Computed values

cubic Rb2TlBO3 (space group P2_13)
functional: r2SCAN
magnetic moment per atom: 0.00 Bohr magnetons per atom

tetragonal BaCN2 (barium cyanamide) (space group I4/mcm)
functional: HSEsol
magnetic moment per atom: 0.00 Bohr magnetons per atom

trigonal Na2ThP2 (space group P-3m1)
functional: r2SCAN
magnetic moment per atom: 0.00 Bohr magnetons per atom

rhombohedral Ca3Cd2As2Se2 (space group R-3m)
functional: r2SCAN+rVV10
magnetic moment per atom: 0.00 Bohr magnetons per atom

rhombohedral SrHfZn3 (space group R-3m)
functional: r2SCAN+rVV10
magnetic moment per atom: 0.00 Bohr magnetons per atom

SrBi4Te4 (space group P-3m1)
functional: r2SCAN+rVV10
magnetic moment per atom: 0.00 Bohr magnetons per atom

orthorhombic TiSeS (space group Pmn2_1)
functional: r2SCAN+rVV10
magnetic moment per atom: 0.00 Bohr magnetons per atom

Rb2CuP (space group Pnma)
functional: r2SCAN
magnetic moment per atom: 0.00 Bohr magnetons per atom

tetragonal CuCd15Ge15BiAs32 (space group P-4)
functional: HSEsol
magnetic moment per atom: 0.00 Bohr magnetons per atom

ScAs (space group P63/mmc)
functional: r2SCAN
magnetic moment per atom: 0.00 Bohr magnetons per atom

melilite-type strontium zinc silicate
functional: r2SCAN
magnetic moment per atom: 0.00 Bohr magnetons per atom

hexagonal Li2AgCdC8 (space group P-6m2)
functional: r2SCAN
magnetic moment per atom: 0.00 Bohr magnetons per atom

monoclinic PdTi7Si16O48 (space group P2)
functional: r2SCANh
magnetic moment per atom: 0.00 Bohr magnetons per atom

β-silicon triboride
functional: HSE06
magnetic moment per atom: 0.00 Bohr magnetons per atom

rhombohedral Ag8ZnGa7O16 (space group R-3m)
functional: r2SCAN
remark: the magnetic order is undecided
magnetic moment per atom: 0.03 Bohr magnetons per atom

tetragonal Lu2SnS4 (space group P4_12_12)
functional: r2SCAN
magnetic moment per atom: 0.00 Bohr magnetons per atom